Relaxed structures from a DFT study of interstitial B near the interface of amorphous Al2O3 on amorphous InGaZn4O7

They can include metastable forms and reference structures, such as a clean host or a free molecule. Learned potentials proposed many of the starting structures, and made any amorphous part.

A periodic cell (Al52BGa11In11O155Zn44, charge +2, net moment 1 μB), relaxed in r2SCAN:
274
Lattice="11 0 0 0 11 0 0 0 25.5228" pbc="T T T"
O 2.206 0.32 0.011
Al 3.646 1.35 0.04
Zn 3.604 4.391 0.047
Zn 0.574 1.325 0.179
O 5.552 3.905 0.163
O 8.581 7.748 0.188
Al 10.705 4.58 0.347
Zn 2.324 6.92 0.299
Zn 10.546 7.899 0.423
Zn 5.11 8.639 0.372
Ga 6.671 0.499 0.511
O 7.026 9.729 0.59
In 7.571 5.817 0.652
O 3.225 8.819 0.779
Zn 8.63 2.322 1.403
O 2.998 5.592 1.445
O 6.019 7.198 1.438
O 3.972 1.867 1.705
O 10.428 1.557 1.812
O 6.893 1.357 2.126
O 7.762 3.991 2.056
O 10.847 4.47 2.141
O 0.846 7.607 2.104
In 7.744 8.447 2.129
In 5.719 3.182 2.247
Zn 4.467 6.516 2.374
Zn 1.34 5.714 2.546
O 8.698 6.604 2.608
Zn 2.348 8.872 2.579
Zn 10.653 10.891 2.743
Ga 3.048 0.942 3.02
O 9.521 9.351 2.996
O 1.65 10.67 3.003
Zn 0.314 2.776 3.156
O 4.863 4.852 3.295
Zn 10.45 7.647 3.503
In 8.919 4.803 3.646
O 3.769 7.894 3.614
O 6.943 9.586 3.665
Zn 6.301 0.613 3.848
O 2.138 2.395 3.804
O 4.373 10.963 3.837
O 5.483 2.483 4.356
O 1.909 5.454 4.438
Zn 5.233 8.968 4.38
In 3.398 3.84 4.595
Ga 8.635 10.004 4.634
O 10.174 3.366 4.703
O 10.264 0.168 4.784
Zn 5.751 5.69 4.797
O 0.918 8.403 4.852
Zn 2.578 7.28 5.047
Zn 1.066 10.365 4.993
O 9.908 6.338 5.082
O 7.552 4.971 5.312
O 7.641 0.415 5.398
O 6.346 7.345 5.502
Zn 4.242 0.447 5.72
In 0.336 4.827 5.744
Zn 9.392 1.548 5.925
Ga 8.116 6.859 5.911
O 8.877 8.663 5.907
In 6.406 3.168 6.136
O 4.596 4.636 6.053
O 2.367 0.172 6.186
O 5.036 9.683 6.203
In 10.766 8.004 6.569
O 1.746 3.541 6.657
O 3.198 7.665 6.843
Zn 6.611 10.696 6.912
O 5.357 1.387 7.044
Zn 1.432 1.607 6.971
Zn 5.226 7.977 7.067
O 8.167 2.475 7.156
O 0.475 6.168 7.438
Zn 2.747 9.562 7.412
O 10.641 1.429 7.617
O 0.778 9.322 7.742
O 8.553 6.815 7.799
Zn 4.523 4.967 7.946
O 6.1 3.903 8.177
Zn 2.218 6.779 8.231
O 5.572 6.614 8.423
Zn 4.146 1.201 8.546
Ga 1.853 3.778 8.507
O 6.753 9.652 8.521
Zn 9.626 2.844 8.555
Zn 7.213 5.448 8.574
Zn 6.916 2.232 8.727
Zn 10.992 10.812 8.658
O 2.458 2.076 8.891
Zn 10.117 5.725 8.906
O 3.764 10.308 8.911
O 2.997 5.074 9.118
In 8.309 8.454 9.196
O 0.245 3.988 9.35
O 8.653 4.479 9.372
O 9.433 10.137 9.739
O 2.381 7.599 9.927
O 5.597 1.419 9.957
Zn 5.336 7.429 10.043
Zn 5.638 10.351 10.022
O 8.443 2.033 10.1
O 10.288 7.158 10.238
O 1.08 10.948 10.308
In 2.779 9.579 10.656
Ga 8.437 0.344 10.802
O 7.306 7.438 10.764
In 2.098 1.66 10.989
Ga 0.957 7.239 11.019
Ga 8.279 3.686 11.111
O 4.77 8.832 11.103
Zn 3.209 5.087 11.21
Zn 0.214 4.317 11.3
Ga 5.32 2.532 11.402
O 3.601 3.202 11.446
O 6.467 4.014 11.414
Zn 10.732 9.977 11.42
O 7.067 10.385 11.525
O 3.449 0.258 11.805
O 9.469 4.935 11.845
Zn 8.941 6.979 11.827
O 1.446 5.696 12.04
O 1.216 8.77 12.004
O 0.617 2.62 12.104
O 9.6 0.381 12.261
Zn 6.335 8.542 12.253
O 9.518 8.71 12.654
O 5.279 6.667 12.826
O 8.404 2.665 12.929
Zn 6.593 5.218 12.975
B 3.994 6.694 12.957
O 5.557 1.655 13.114
Ga 10.135 1.986 13.141
Zn 8.281 10.066 13.246
Al 4.107 0.477 13.397
O 8.08 6.285 13.667
O 3.044 7.28 13.728
Zn 0.134 8.579 13.673
Zn 9.619 5.173 13.811
Al 1.747 5.852 13.998
O 6.813 8.649 14.117
Ga 7.107 2.261 14.197
Zn 1.566 2.608 14.165
Zn 4.328 3.156 14.179
O 2.72 4.346 14.171
O 0.115 6.679 14.162
O 0.212 1.145 14.324
O 3.166 1.561 14.317
O 4.372 9.916 14.295
O 10.6 3.706 14.417
O 6.223 3.985 14.428
O 7.277 0.042 14.617
O 1.419 9.573 14.768
Al 3.035 8.834 14.874
Al 7.707 7.397 15.02
Al 5.957 9.899 15.237
Al 0.474 10.936 15.498
O 7.944 2.029 15.873
O 1.662 5.899 15.852
O 9.225 7.761 15.91
O 9.764 10.394 15.897
O 4.31 5.683 15.975
Al 0.061 6.776 16.007
Al 8.269 0.325 16.077
Al 2.936 4.439 16.139
Al 5.915 4.824 16.082
O 4.569 3.245 16.192
Al 10.825 3.808 16.158
O 6.753 6.48 16.153
O 1.531 3.202 16.257
O 3.263 8.298 16.514
O 5.397 0.201 16.556
O 10.112 5.413 16.605
O 6.561 8.993 16.668
O 0.948 0.497 17.013
O 7.406 4.263 17.048
O 0.426 8.237 17.032
Al 9.818 9.002 17.014
Al 4.87 1.804 17.157
O 9.919 2.912 17.31
Al 3.609 6.471 17.449
Al 1.645 1.955 17.544
Al 7.999 2.64 17.607
Al 8.631 5.386 17.616
O 7.819 0.066 17.771
Al 6.473 7.495 17.761
Al 2.017 8.65 17.784
O 3.046 4.758 17.913
O 3.316 1.517 17.957
Al 6.161 10.291 17.989
O 6.206 2.385 18.225
O 5.122 6.504 18.409
O 7.842 6.658 18.546
O 2.503 7.215 18.62
O 9.54 9.464 18.69
O 2.296 10.025 18.813
O 1.145 2.922 18.936
O 5.938 8.826 19.014
O 8.818 1.952 19.154
Al 10.255 3.096 19.151
O 9.213 4.602 19.152
O 5.164 0.173 19.33
Al 8.999 0.186 19.29
Al 3.395 0.331 19.266
Al 2.533 4.179 19.478
Al 5.784 3.126 19.752
O 3.98 3.131 20.1
O 6.507 4.718 20.084
O 1.17 5.297 20.062
Al 5.238 5.948 20.09
O 0.769 8.41 20.142
Al 10.043 8.523 20.086
Al 8.205 5.654 20.19
O 10.727 0.273 20.266
Al 2.064 6.968 20.327
Al 1.236 10.137 20.417
O 9.353 7.023 20.485
O 3.609 5.604 20.63
Al 5.058 8.668 20.56
O 7.793 10.804 20.57
O 2.496 0.41 20.789
Al 6.154 0.372 20.901
O 10.588 3.045 20.973
O 3.331 8.357 20.975
O 5.937 2.096 21.173
O 5.894 7.193 21.176
Al 0.617 4.388 21.441
Al 10.786 1.438 21.69
O 9.572 9.209 21.668
O 5.32 10.001 21.657
Al 4.272 2.651 21.855
O 2.232 3.771 22.057
O 8.402 5.572 22.051
O 1.857 6.641 22.138
Al 9.058 7.314 22.213
Al 8.436 10.486 22.248
O 0.992 10.07 22.363
O 9.268 1.134 22.532
Al 3.321 5.355 22.512
Al 2.387 0.32 22.585
Al 2.993 8.089 22.745
O 3.991 1.159 22.776
O 4.744 4.106 22.812
O 6.862 0.335 22.986
O 1.109 1.617 22.951
O 10.823 4.829 22.978
O 7.658 7.968 23.008
Al 6 7.245 23.082
O 4.237 6.854 23.154
Al 8.991 4.586 23.348
O 10.459 7.506 23.302
O 7.584 3.393 23.395
Al 10.648 9.326 23.384
Al 5.094 10.573 23.391
Al 7.925 1.674 23.547
O 3.288 9.856 23.499
Al 0.839 6.365 23.659
Al 1.68 3.27 23.784
O 8.992 9.96 23.919
Al 6.071 4.234 23.989
O 2.321 5.11 24.102
O 5.781 8.883 24.099
O 6.554 5.901 24.208
O 1.954 7.88 24.218
Al 7.73 8.895 24.57
O 3.058 2.743 24.762
Al 2.145 9.574 25.018
O 5.075 0.415 25.09
O 0.426 3.163 25.111
O 9.096 4.737 25.133
O 0.323 9.554 25.102
O 8.031 1.484 25.275
O 0.379 6.145 25.437

A periodic cell (Al52BGa11In11O155Zn44, charge +2, net moment 1 μB), relaxed in r2SCAN:
274
Lattice="11 0 0 0 11 0 0 0 25.5228" pbc="T T T"
O 2.163 0.344 0.012
Al 3.606 1.375 0.066
Zn 3.56 4.409 0.062
Zn 0.535 1.344 0.212
O 5.518 3.919 0.181
O 8.544 7.756 0.174
Al 10.661 4.592 0.37
Zn 2.227 6.979 0.397
Zn 5.077 8.656 0.397
Ga 6.64 0.51 0.516
Zn 10.498 7.916 0.454
O 6.983 9.737 0.594
In 7.541 5.814 0.667
O 3.197 8.852 0.804
Zn 8.621 2.312 1.428
O 6.008 7.199 1.43
O 2.984 5.606 1.454
O 3.945 1.894 1.723
O 10.418 1.559 1.85
O 6.874 1.374 2.125
O 7.755 3.985 2.076
O 0.877 7.599 2.08
In 7.744 8.445 2.121
O 10.839 4.475 2.163
In 5.697 3.189 2.276
Zn 4.467 6.507 2.377
Zn 1.35 5.697 2.592
O 8.718 6.608 2.582
Zn 2.364 8.881 2.649
Zn 10.728 10.887 2.791
O 9.544 9.357 2.949
Ga 3.056 0.942 3.058
O 1.68 10.67 3.053
Zn 0.348 2.771 3.169
O 4.892 4.868 3.328
Zn 10.481 7.663 3.501
In 8.964 4.811 3.632
O 3.803 7.883 3.627
O 6.958 9.544 3.675
Zn 6.343 0.561 3.806
O 2.162 2.412 3.84
O 4.428 10.945 3.776
O 5.425 2.466 4.418
Zn 5.24 8.962 4.431
O 1.955 5.44 4.451
Ga 8.68 9.988 4.603
O 10.218 3.354 4.723
In 3.448 3.842 4.654
O 10.316 0.136 4.792
Zn 5.756 5.769 4.826
O 0.963 8.351 4.802
O 9.972 6.298 5.057
Zn 2.632 7.259 5.079
Zn 1.085 10.309 5.18
O 7.683 0.415 5.322
O 7.577 5.002 5.265
Zn 4.385 0.614 5.625
O 6.39 7.383 5.584
Zn 9.454 1.579 5.83
In 0.39 4.823 5.764
O 8.953 8.635 5.831
Ga 8.165 6.85 5.91
O 2.529 0.284 6.122
In 6.472 3.251 6.143
O 4.673 4.664 6.09
O 5.002 9.754 6.211
In 10.811 7.949 6.558
O 1.874 3.61 6.676
O 3.323 7.654 6.833
Zn 1.567 1.694 6.87
Zn 6.664 10.736 6.851
O 5.48 1.431 7.065
O 8.225 2.438 7.083
Zn 5.409 8.108 7.228
Zn 2.992 9.598 7.265
O 0.911 9.485 7.361
O 10.782 1.494 7.513
O 0.596 6.175 7.458
O 8.745 6.837 7.741
Zn 4.709 5.098 7.967
O 6.265 3.983 8.208
Zn 2.381 6.795 8.237
Zn 9.739 2.844 8.41
O 6.786 9.542 8.359
Zn 4.248 1.12 8.527
Ga 2.019 3.818 8.534
Zn 0.155 10.835 8.472
O 5.631 6.726 8.559
Zn 6.963 2.22 8.657
Zn 7.328 5.586 8.752
O 2.648 2.123 8.917
O 3.895 10.236 8.907
Zn 10.298 5.714 8.957
O 3.162 5.11 9.149
O 8.843 4.425 9.193
In 8.331 8.418 9.152
O 0.456 3.999 9.444
O 9.615 10.046 9.533
O 5.733 1.276 9.899
O 2.302 7.674 9.899
O 8.628 1.941 9.982
Zn 5.693 10.123 9.988
O 1.229 10.944 10.136
O 7.572 6.977 10.447
O 10.374 7.066 10.388
Zn 5.588 7.202 10.434
Ga 8.581 0.235 10.592
In 2.881 9.535 10.642
In 2.194 1.655 10.945
Ga 8.454 3.619 10.86
Ga 1.05 7.186 11.113
Zn 3.514 5.093 11.161
O 4.785 8.771 11.245
Zn 10.901 9.962 11.153
O 7.281 10.136 11.154
Ga 5.465 2.345 11.345
O 6.682 3.741 11.305
Zn 0.461 4.277 11.416
O 3.793 3.155 11.6
O 3.409 0.214 11.823
O 9.626 4.687 11.764
Zn 8.976 6.767 11.815
O 4.967 6.075 11.992
O 9.651 0.089 12.13
O 0.675 2.467 12.128
O 1.727 5.694 12.061
O 1.056 8.77 12.052
Zn 6.454 5.106 12.714
O 5.629 1.413 13.024
Ga 10.177 1.632 12.974
Zn 4.838 7.846 13.019
Zn 7.783 9.746 12.962
O 8.554 2.529 13.083
O 9.096 8.312 13.317
Al 4.057 0.493 13.408
O 8.053 5.953 13.448
Zn 9.267 4.49 13.689
Zn 10.984 8.581 13.72
Zn 4.229 3.272 13.78
O 3.051 7.552 13.841
Al 2.038 6.082 13.939
O 6.507 8.512 14.022
Ga 7.09 2.02 14.128
O 3.142 1.708 14.201
Zn 1.462 2.662 14.185
O 6.184 3.781 14.236
O 2.82 4.504 14.295
O 0.425 6.787 14.342
O 4.244 9.998 14.381
O 0.05 1.224 14.472
O 10.846 3.942 14.461
Al 7.933 7.41 14.539
O 7.223 10.879 14.609
O 1.267 9.678 14.802
Al 2.861 8.925 14.942
Al 5.836 9.82 15.247
O 6.57 6.336 15.418
B 5.28 6.689 15.366
Al 0.319 10.948 15.585
O 7.835 1.948 15.888
Al 6.036 4.498 15.906
O 9.66 10.3 15.949
O 4.513 5.782 16.033
Al 8.17 0.24 16.085
O 2.026 6.016 16.142
Al 0.407 6.723 16.105
O 8.849 7.6 16.086
O 4.609 3.312 16.167
Al 10.887 3.883 16.18
Al 2.989 4.376 16.171
O 1.573 3.224 16.295
O 5.363 0.259 16.558
O 3.137 8.422 16.611
O 6.24 8.919 16.747
O 7.557 4.378 16.834
O 10.34 5.496 16.755
Al 9.66 8.863 17.005
O 0.847 0.525 17.083
O 0.332 8.241 17.055
Al 4.859 1.857 17.153
O 9.915 2.972 17.254
Al 8.049 2.725 17.532
Al 8.722 5.556 17.532
Al 3.382 6.538 17.466
Al 1.6 1.967 17.563
O 7.723 10.979 17.78
O 3.286 1.561 17.934
Al 1.892 8.736 17.869
O 3.183 4.75 17.952
Al 6.358 7.702 18.047
Al 6.041 10.37 18.015
O 6.219 2.535 18.167
O 4.962 6.7 18.445
O 7.697 6.662 18.459
O 2.335 7.252 18.67
O 9.469 9.443 18.679
O 1.116 2.969 18.933
O 2.245 10.095 18.886
O 8.814 1.943 19.051
Al 10.223 3.13 19.12
O 9.124 4.628 19.082
O 5.948 8.99 19.196
Al 8.94 0.175 19.257
O 5.11 0.307 19.338
Al 3.333 0.431 19.311
Al 2.52 4.216 19.501
Al 5.736 3.154 19.742
O 6.418 4.773 20.044
O 3.935 3.12 20.11
O 1.109 5.31 20.074
Al 5.134 5.989 20.081
Al 9.971 8.554 20.093
Al 8.121 5.641 20.164
O 0.696 8.45 20.176
O 10.663 0.283 20.278
Al 1.963 6.995 20.376
O 9.206 7.068 20.429
Al 1.174 10.181 20.467
O 3.531 5.604 20.638
O 7.759 10.863 20.581
Al 4.974 8.702 20.655
O 2.426 0.481 20.832
Al 6.121 0.418 20.931
O 10.524 3.061 20.945
O 3.255 8.377 21.018
O 5.916 2.149 21.178
O 5.815 7.207 21.188
Al 0.57 4.382 21.45
Al 10.733 1.461 21.691
O 9.506 9.218 21.674
O 5.24 10.07 21.678
Al 4.234 2.672 21.872
O 8.378 5.561 22.019
O 2.188 3.78 22.06
O 1.801 6.653 22.166
Al 8.995 7.321 22.194
Al 8.401 10.521 22.252
O 0.933 10.101 22.387
O 9.227 1.163 22.548
Al 3.264 5.362 22.538
Al 2.332 0.358 22.627
O 3.95 1.187 22.799
O 4.698 4.127 22.824
Al 2.935 8.1 22.792
O 6.818 0.366 22.986
O 1.046 1.652 22.964
O 10.777 4.819 22.986
O 7.603 7.96 23.009
Al 5.947 7.245 23.108
O 4.184 6.861 23.169
O 10.411 7.506 23.276
O 7.536 3.409 23.405
Al 8.944 4.6 23.355
Al 10.596 9.329 23.401
Al 5.039 10.604 23.418
O 3.232 9.876 23.522
Al 7.886 1.695 23.566
Al 0.79 6.37 23.688
Al 1.628 3.291 23.805
O 8.939 9.97 23.918
Al 6.025 4.242 24.009
O 2.26 5.113 24.111
O 5.731 8.898 24.101
O 6.52 5.904 24.209
O 1.906 7.885 24.258
Al 7.682 8.901 24.568
O 3.015 2.761 24.774
O 5.037 0.44 25.106
O 0.384 3.177 25.138
O 9.055 4.741 25.14
O 0.274 9.561 25.114
Al 2.101 9.591 25.051
O 8.006 1.493 25.288
O 0.315 6.158 25.447

A periodic cell (Al52BGa11In11O155Zn44, charge +2, net moment 1 μB), relaxed in r2SCAN:
274
Lattice="11 0 0 0 11 0 0 0 25.5228" pbc="T T T"
Al 3.638 1.351 0.036
Zn 3.569 4.376 0.052
Zn 0.565 1.319 0.188
O 5.518 3.874 0.173
O 8.576 7.751 0.184
Al 10.698 4.564 0.352
Zn 2.268 6.958 0.378
Zn 10.528 7.891 0.43
Zn 5.104 8.641 0.386
Ga 6.658 0.496 0.521
O 7.018 9.727 0.589
In 7.579 5.817 0.669
O 3.224 8.838 0.798
Zn 8.624 2.313 1.407
O 2.993 5.585 1.444
O 6.02 7.196 1.434
O 3.955 1.876 1.698
O 10.425 1.553 1.817
O 6.881 1.357 2.131
O 7.762 3.979 2.057
O 10.852 4.459 2.147
O 0.879 7.596 2.09
In 7.74 8.447 2.13
In 5.714 3.184 2.26
Zn 4.466 6.514 2.366
Zn 1.351 5.69 2.571
O 8.699 6.597 2.573
Zn 2.372 8.881 2.616
Zn 10.666 10.885 2.748
Ga 3.05 0.949 3.024
O 9.53 9.345 2.979
O 1.656 10.677 3.005
Zn 0.322 2.761 3.162
O 4.877 4.863 3.295
Zn 10.474 7.652 3.488
In 8.939 4.804 3.628
O 3.8 7.895 3.62
O 6.947 9.579 3.671
Zn 6.299 0.606 3.85
O 2.145 2.4 3.819
O 4.375 10.973 3.834
O 5.468 2.491 4.381
O 1.943 5.453 4.444
Zn 5.257 8.947 4.45
In 3.432 3.835 4.608
Ga 8.643 10.006 4.623
O 10.184 3.353 4.707
O 10.281 0.163 4.783
Zn 5.736 5.756 4.795
O 0.95 8.403 4.823
O 9.948 6.327 5.027
Zn 1.085 10.361 5.006
Zn 2.618 7.282 5.064
O 7.554 5.009 5.253
O 7.656 0.428 5.375
O 6.337 7.382 5.565
Zn 4.27 0.527 5.702
In 0.362 4.818 5.728
Zn 9.393 1.573 5.892
Ga 8.115 6.846 5.89
O 8.898 8.654 5.866
O 4.633 4.664 6.045
O 2.391 0.2 6.187
In 6.426 3.243 6.155
O 5.023 9.753 6.222
In 10.773 7.974 6.528
O 1.785 3.542 6.654
O 3.255 7.705 6.833
Zn 1.437 1.644 6.909
Zn 6.62 10.779 6.915
O 5.368 1.449 7.063
O 8.172 2.478 7.137
Zn 5.342 8.132 7.24
O 0.509 6.158 7.405
Zn 2.831 9.589 7.372
O 10.669 1.447 7.589
O 8.637 6.8 7.715
O 0.836 9.267 7.701
Zn 4.64 5.149 7.902
O 6.189 4.04 8.187
Zn 2.216 6.865 8.18
O 6.742 9.591 8.441
Zn 9.645 2.853 8.522
Ga 1.919 3.816 8.501
Zn 0.007 10.776 8.542
Zn 4.179 1.171 8.568
O 5.536 6.762 8.568
Zn 6.918 2.348 8.754
Zn 7.242 5.616 8.794
Zn 10.16 5.719 8.866
O 3.817 10.275 8.945
O 2.551 2.142 8.966
O 3.044 5.16 8.973
In 8.376 8.455 9.075
O 8.732 4.473 9.344
O 0.331 3.998 9.385
O 9.437 10.16 9.631
O 5.619 1.409 9.946
O 2.384 7.512 10.009
Zn 5.663 10.213 10.042
O 8.48 2.063 10.069
O 10.275 7.237 10.109
O 1.11 10.869 10.181
O 7.516 7.093 10.409
Zn 5.602 7.355 10.409
Ga 8.472 0.366 10.743
In 2.804 9.559 10.684
Zn 3.293 5.893 10.835
In 1.989 1.58 10.915
Ga 0.828 7.344 11.024
Ga 8.38 3.715 11.079
Zn 0.327 4.383 11.319
O 4.718 8.848 11.261
Zn 10.677 9.958 11.312
O 6.569 3.874 11.428
O 7.07 10.452 11.388
Ga 5.499 2.381 11.462
O 3.738 3.117 11.685
O 3.385 0.313 11.824
O 9.548 4.971 11.834
Zn 8.882 6.955 11.763
O 4.941 6.182 11.94
O 1.117 8.859 12.002
O 9.709 0.409 12.104
O 0.695 2.642 12.132
O 1.368 5.889 12.059
B 3.296 4.248 12.252
O 9.35 8.671 12.608
Zn 6.421 5.282 12.823
O 8.483 2.7 12.945
Ga 10.145 1.907 13.047
Zn 4.745 7.867 13.006
Zn 7.703 9.627 13.012
O 5.609 1.593 13.208
Al 4.045 0.506 13.416
O 2.954 4.495 13.539
O 7.971 6.21 13.639
Zn 10.948 8.684 13.685
Zn 9.67 5.277 13.787
O 2.968 7.528 13.83
Al 1.887 6.113 13.876
O 6.338 8.369 14.094
Ga 7.164 2.386 14.173
Zn 1.471 2.604 14.176
O 0.163 6.812 14.227
O 3.124 1.676 14.28
Zn 4.413 3.083 14.331
O 0.082 1.233 14.419
O 10.769 3.864 14.389
O 6.183 4.027 14.409
O 4.202 9.989 14.363
O 7.219 10.679 14.623
O 1.248 9.66 14.808
Al 2.837 8.894 14.93
Al 7.538 7.33 14.977
Al 5.788 9.8 15.271
Al 0.351 10.993 15.563
O 1.741 5.693 15.709
O 7.862 1.884 15.815
O 8.977 7.828 15.873
Al 8.151 0.159 16.018
O 4.286 5.634 16.033
Al 0.245 6.697 16.006
O 9.727 10.38 15.969
Al 10.906 3.873 16.128
Al 5.93 4.817 16.099
O 1.626 3.188 16.242
O 6.702 6.433 16.208
O 4.561 3.229 16.284
Al 2.994 4.396 16.368
O 5.348 0.181 16.574
O 10.175 5.467 16.633
O 3.147 8.307 16.562
O 6.33 8.91 16.709
O 7.464 4.214 16.965
O 0.368 8.153 17.036
Al 9.741 8.92 16.983
O 0.922 0.523 17.053
Al 4.888 1.756 17.231
O 9.944 2.957 17.224
Al 8.044 2.59 17.519
Al 3.619 6.536 17.491
Al 1.653 1.952 17.572
Al 8.657 5.362 17.597
O 7.758 10.957 17.749
Al 6.473 7.467 17.806
Al 1.926 8.643 17.851
O 3.312 1.513 17.998
O 3.047 4.803 18.046
Al 6.105 10.232 18.003
O 6.247 2.376 18.227
O 5.106 6.519 18.465
O 7.847 6.61 18.549
O 2.466 7.209 18.651
O 9.532 9.409 18.676
O 2.253 10.031 18.837
O 1.141 2.944 18.931
O 8.872 1.88 19.026
Al 10.262 3.072 19.108
O 9.201 4.557 19.134
O 5.994 8.806 19.097
Al 8.982 0.121 19.238
O 5.142 0.159 19.331
Al 3.371 0.311 19.296
Al 2.542 4.189 19.61
Al 5.813 3.101 19.759
O 4.009 3.107 20.127
O 6.507 4.699 20.082
O 1.134 5.313 20.09
Al 5.226 5.916 20.131
O 0.757 8.406 20.137
Al 10.028 8.49 20.083
Al 8.212 5.62 20.186
O 10.709 0.248 20.271
Al 2.034 6.967 20.36
Al 1.204 10.137 20.444
O 9.367 6.979 20.49
Al 5.065 8.63 20.6
O 7.801 10.805 20.56
O 3.592 5.572 20.66
O 2.478 0.4 20.812
Al 6.158 0.338 20.898
O 10.554 3.026 20.944
O 3.332 8.329 20.994
O 5.973 2.067 21.174
O 5.883 7.15 21.217
Al 0.551 4.384 21.441
Al 10.768 1.428 21.679
O 9.55 9.178 21.658
O 5.316 9.984 21.666
Al 4.326 2.614 21.869
O 2.183 3.779 22.018
O 8.384 5.547 22.049
O 1.847 6.646 22.161
Al 9.049 7.292 22.217
Al 8.443 10.48 22.238
O 0.976 10.055 22.376
O 9.259 1.129 22.533
Al 3.299 5.333 22.533
Al 2.377 0.31 22.604
O 3.998 1.135 22.776
O 4.734 4.082 22.822
Al 2.991 8.067 22.773
O 1.095 1.611 22.937
O 6.862 0.311 22.988
O 10.788 4.812 22.987
O 7.651 7.937 23.024
Al 5.994 7.214 23.113
O 4.228 6.822 23.181
O 10.453 7.491 23.306
O 7.562 3.372 23.409
Al 8.959 4.575 23.366
Al 10.641 9.307 23.398
Al 5.091 10.554 23.4
O 3.279 9.84 23.506
Al 7.918 1.654 23.557
Al 0.833 6.351 23.68
Al 1.659 3.257 23.767
O 8.99 9.948 23.909
Al 6.053 4.21 24.017
O 2.288 5.078 24.093
O 5.771 8.865 24.105
O 6.555 5.871 24.228
O 1.953 7.862 24.249
Al 7.723 8.891 24.569
O 3.046 2.73 24.736
Al 2.139 9.567 25.031
O 5.067 0.409 25.092
O 0.416 3.15 25.109
O 9.085 4.718 25.146
O 0.315 9.542 25.112
O 8.029 1.465 25.282
O 0.36 6.133 25.446
O 2.196 0.32 25.512
